Calculated properties

- intermetallic Ti₃CrSn₈ (C2): DFT (r2SCAN) shear modulus 36 GPa, Young's modulus 93 GPa
- Sr2TeO5 (Pnnm): DFT (r2SCAN) formation energy -2.15 eV/atom
- manganese disilicide (Fddd): r2SCAN+rVV10 net magnetic moment 0.00 μB/atom
- strontium phosphide (Pnma): DFT (r2SCAN) density 3.58 g/cm³, cohesive energy 3.70 eV/atom; vs experiment: Sr3P2 (phase not stated): density = 2.68 g/cm³
- copper ruthenium oxide CuRu₃O₈ (Cmmm): r2SCAN+U density 6.58 g/cm³, energy above competing phases -6 meV/atom, states at Fermi level 0.43 per eV per atom
- Tm₄FeSbO₁₀ (Pm): r2SCAN+U shear modulus 92 GPa, Young's modulus 234 GPa
- strontium yttrium iron nitride Sr₃YFeN₄ (P1̄): DFT (r2SCAN) volume 17.3 Å³/atom
- V₂SiO₆ (P1): r2SCAN+U formation energy -2.61 eV/atom
- sodium lithium palladium selenide NaLiPdSe₂ (Cmc2₁): r2SCAN+rVV10 shear modulus 17 GPa, Young's modulus 46 GPa
- Sc₃SiB₄ (P6̄m2), (112̄6) surface: DFT (r2SCAN) surface energy 2.08 J/m2
- intermetallic Th₂Mn₃Al (R3̄m), (213̄1) surface: DFT (r2SCAN) surface energy 1.53 J/m2
- lanthanum ruthenium fluoride LaRuF₇ (P2₁/c): r2SCAN+rVV10 formation energy -3.10 eV/atom